Calculated properties

With WC, we obtain for D024 ZrPd3 (P63/mmc) a density of states within about 0.4 eV of the Fermi level of 0.199 states/eV per atom.

Calculations on Ag$_6$Pt$_5$ (Cm, No. 8) with HSE yield a density of states within about 0.4 eV of the Fermi level of 0.353 states/eV per atom.

With GGA-PBEsol, we obtain for NiNbP2 (P63/mmc) a lowest optical phonon at the zone centre (negative if imaginary) of 131.1 cm⁻¹.

With PET-OMat-S (machine-learned potential), we obtain for neutral antisite Zr on the Mo sublattice in In$_3$MoZr$_4$ (P4/mmm, No. 123) (32-atom cell, from the pure elements) a formation energy of 0.8 eV.

With DD-r²SCANH, we obtain for an O atom occupying a N lattice site (site 3 of 3) in B$_3$N$_2$P (C222, No. 21) (1 in 8) a calculated widest gap near the Fermi level of 2.118 eV, a calculated gap between filled and empty levels of 2.118 eV, a net spin moment of the cell of 1 μB and a largest spin moment on one atom of 0.125 μB.

With WC, we obtain for a (10$\bar{1}$0)-oriented surface of Zn$_6$Nb$_2$Ti (P6/mmm, No. 191) (18.9 Å film) (remark: doubtful: it includes the strain energy of another functional's geometry) a surface energy of 2.2 J/m2.

With r²SCAN+SOC, we obtain for Si substituting for Sb in InAl3P2Sb2 (Cmm2) (1 in 8) (remark: doubtful: it includes the strain energy of another functional's geometry) a substitution energy of 1.1 eV.

With HSE, we obtain for Cu$_4$Pt$_7$ (P$\bar{1}$, No. 2) a density of states within about 0.4 eV of the Fermi level of 0.581 states/eV per atom.

With HSE, we obtain for a film with its surfaces parallel to the (100) planes of CoBaSi$_2$ (about 10 Å thick (on the ordered crystal's own axes), with La for the outermost Ba) a density of states within about 0.2 eV of the Fermi level of 0.560 states/eV per atom.

With rMS-RPBEl, we obtain for a (010)-oriented surface of WVAsP (Pmn2$_1$, No. 31) (5.7 Å film) a calculated band gap of 0.0 eV.

Calculations on a (0001)-oriented surface of PdPt$_3$ (P6$_3$/mmc, No. 194) (9.3 Å film) with EAM (force field) yield a surface energy of 2.0 J/m2.

With HSE, we obtain for a (110)-oriented surface of CuNi$_4$Pt$_5$ (P4/mmm, No. 123) (7.6 Å film) (remark: doubtful: it includes the strain energy of another functional's geometry) a surface energy of 1.8 J/m2.